First-principles data

We ran r2SCAN on WNi4 on Si(001) and found that its interfacial energy per unit area (γ_int) is -0.33 J/m². When a film of ScSb on Si (110) is calculated with r2SCAN, the interfacial energy per unit area (γ_int) is 1.13 J/m². We ran r2SCAN on a film of Nb3Sb on SiGe (100) and found that its interfacial energy per unit area (γ_int) is 0.86 J/m². When a film of Mo3Ga on H-terminated diamond (111) is calculated with r2SCAN, the interfacial energy per unit area (γ_int) is 1.82 J/m². We ran r2SCAN on a film of TaPd3 on 6H-SiC (0001) and found that its interfacial energy per unit area (γ_int) is 1.30 J/m². We ran r2SCAN on ZrSi2 on Si(001), with segregated Be and found that its interfacial energy per unit area (γ_int) is 1.03 J/m². When a film of Hf3Rh5 on Si (111) is calculated with r2SCAN, the interfacial energy per unit area (γ_int) is -0.01 J/m². We ran r2SCAN on a film of TiGe2 on AlN (000-1) and found that its interfacial energy per unit area (γ_int) is 1.29 J/m². When a film of HfW2 on GaAs (110) is calculated with r2SCAN, the interfacial energy per unit area (γ_int) is 0.70 J/m². We ran r2SCAN on a film of Tb on AlSb (001) and found that its interfacial energy per unit area (γ_int) is -1.78 J/m². When a film of WSi2 on ZnS (001) is calculated with r2SCAN, the interfacial energy per unit area (γ_int) is 2.07 J/m². We ran r2SCAN on Y3Ge5 on 6H-SiC(000-1) and found that its interfacial energy per unit area (γ_int) is 1.72 J/m². When a film of Ti3SiC2 on CdSe (0001) is calculated with r2SCAN, the interfacial energy per unit area (γ_int) is -1.13 J/m². When a film of Y2In on AlGaN2 (000-1) is calculated with r2SCAN, the interfacial energy per unit area (γ_int) is 0.80 J/m². We ran r2SCAN on Na on AlP(001) and found that its interfacial energy per unit area (γ_int) is 0.12 J/m². We ran r2SCAN on a film of Hf2Cu on β-Ga2O3 (100) and found that its interfacial energy per unit area (γ_int) is -3.71 J/m². We ran r2SCAN on Ta2C on diamond(001) and found that its interfacial energy per unit area (γ_int) is 4.56 J/m². We ran r2SCAN on a film of ZrSi2 on Si (100), with B segregated at the interface and found that its interfacial energy per unit area (γ_int) is 1.06 J/m². When a film of MoSi2 on BP (001) is calculated with r2SCAN, the interfacial energy per unit area (γ_int) is 1.64 J/m². We ran r2SCAN on a film of TaSn2 on 4H-SiC (000-1) and found that its interfacial energy per unit area (γ_int) is 1.88 J/m². When a film of Pb on c-BN (110) is calculated with r2SCAN, the interfacial energy per unit area (γ_int) is 3.27 J/m². When a film of PtIn2 on AlSb (001) is calculated with r2SCAN, the interfacial energy per unit area (γ_int) is 0.23 J/m². We ran r2SCAN on a film of BaSi on Si (100), with P segregated at the interface and found that its interfacial energy per unit area (γ_int) is 0.08 J/m². We ran r2SCAN on a film of HfSi on O-terminated diamond (111) and found that its interfacial energy per unit area (γ_int) is -4.64 J/m².